| crystal | space group | case | theory | remark | formation energy [eV] |
|---|---|---|---|---|---|
| MgZnHfO4 | Imma, no. 74 | Zn_{Mg}⁰ center, 28-atom cell, from the pure elements | r2SCAN+D3(BJ) | - | 2.99 |
| MnBi2GeS6 | R3, no. 146 | V_{Bi}⁰ center (site 1 of 2), 30-atom cell, from the pure elements | r²SCAN | not the ground state; doubtful: the cells may differ in a second way, such as a distortion that only some of them made, so their differences needn't come from the stated change | 1.74 |
| WSTe | P-6m2, no. 187 | V_{W}⁰ center (next to 6 S), 24-atom cell, from the pure elements | HSE06+D3(BJ) | doubtful: it includes the strain energy of another functional's geometry | 6.43 |
| BaPdSnSi2 | I4mm, no. 107 | Si_{Sn}⁰ center, 25-atom cell, from the pure elements | SCAN | doubtful: it includes the strain energy of another functional's geometry | 0.19 |
| Ga7PAs6 | Cm | neutral Ga vacancy (site 4 of 7), 42-atom cell, from the pure elements | r²SCAN | doubtful | 3.67 |
| TiTa2VC3 | R3m, no. 160 | Ta_{i}⁰ center, 28-atom cell, from the pure elements | r²SCAN | - | 5.33 |
| La2Rh4InSn3 | P-4m2, no. 115 | In_{Sn}⁰ center (5-fold site), 30-atom cell, from the pure elements | r²SCAN | - | 0.57 |
| V6AuSi | Pm-3, no. 200 | Au_{V}⁰ center, 32-atom cell, from the pure elements | r2SCAN+D3(BJ) | doubtful: it includes the strain energy of another functional's geometry | 0.71 |
| mercury pyroantimonate pyrochlore | - | V_{O}⁰ center (2-fold site), 44-atom cell, from the pure elements | SevenNet-l3i5+D3(BJ) (machine-learned potential) | - | 3.36 |
| La9Co2Sn3 | P-3m1 | neutral Sn vacancy (site 1 of 2), 28-atom cell, from the pure elements | r2SCAN+rVV10 | - | 4.15 |
| Sc6RhTe2 | P31m, no. 157 | Rh_{Sc}⁰ center (14-fold site), 27-atom cell, from the pure elements | r²SCAN | - | 0.09 |
| MgRhCoSi | F-43m, no. 216 | Co_{Mg}⁰ center, 32-atom cell, from the pure elements | r²SCAN | - | 0.48 |
| Rb4KI5 | Immm, no. 71 | H_{i}⁰ center, 30-atom cell, from the pure elements | GGA-PBEsol | - | 2.06 |
| YbRu2Ge2 | I4/mmm | neutral Ge vacancy, 25-atom cell, from the pure elements | r²SCAN | - | 3.85 |
| La2ZnSi | P21/m | neutral C interstitial, 32-atom cell, from the pure elements | r2SCAN+rVV10 | - | 0.50 |
| TlAsSe3 | P21, no. 4 | Se_{As}⁰ center, 40-atom cell, from the pure elements | r²SCAN | - | 1.15 |